Simulation summary

PBEsol run on La4MnPdN4 (Cmmm, No. 65) finished: E_form = -1.17 eV per atom
PET-OMAD-S (machine-learned potential) run on Ti4Ru3Cu (C2/m, No. 12) finished: average volume per atom = 14.1 Å3/atom